Crystal	Space group	System	Theory	Remark	Result	measured
ordered Mg0.5Cd0.5S	No. 1	-	DFT (PBEsol)	-	mean electronic dielectric constant ε_∞ 5.382; zero-frequency electronic refractive index (directional average) 2.320	-
Ir4Ga3Ge	P4/mmm	-	r2SCAN-L	-	E_form -0.28 eV atom⁻¹	-
Ni2VTiSi4	No. 123	-	DFT (r2SCAN)	without LO-TO splitting	ω_max(Γ) 411 1/cm	-
Ga6PAs5	No. 21	-	GFN1-xTB (tight binding)	-	Θ_D (elastic) 290.2 K	-
stannite Cu2HgSnSe4	I-42m	+1.5% shear strain between [001] and [110]	DFT (r2SCAN)	-	mean NN distance 2.471 Å; d_min(Se–first shell) 2.416 Å; longest Se–X distance (X = first-shell neighbor) 2.689 Å	-
PdCa2H4	No. 139	-	hybrid DFT (HSE06)	-	C13 24.58 GPa; C33 98.24 GPa; C44 20.74 GPa; ν_VRH 0.250; isotropic aggregate V_P 4.892 km s⁻¹; isotropic aggregate V_S 2.826 km s⁻¹	-
V8SiGe3	P422	-	hybrid DFT (HSE06)	-	C33 357.7 GPa; C44 99.47 GPa; ν_VRH 0.303; isotropic aggregate V_P 6.861 km s⁻¹; isotropic aggregate V_S 3.644 km s⁻¹; Θ_D (elastic) 508.5 K	-
AlIn3N3Sb	No. 160	-	MACE-MPA-0 (machine-learned potential)	doubtful: the cell is unstable against strain in DFT	bulk elastic modulus 54 GPa	-
ordered Cd0.5Hg0.5C2N2Se1.5S0.5	No. 1	-	DFT (r2SCAN)	-	E_form 0.18 eV atom⁻¹	-
Al3NPAs	No. 156	+1% biaxial strain in the (11-20) plane	PET-OMAD-S (machine-learned potential)	-	cell volume per atom 17.7 Å³/atom	-
chalcopyrite GaAgS2	-	-	DD-r2SCANH	-	calculated bandgap 2.59 eV	band gap = 2.7 eV (chalcopyrite, 298 K)
La4Se3SCl4	No. 6	+1.2% biaxial strain in the (001) plane	r2SCAN+D3(BJ)	-	mean electronic dielectric constant ε_∞ 6.098; zero-frequency electronic refractive index (directional average) 2.470	-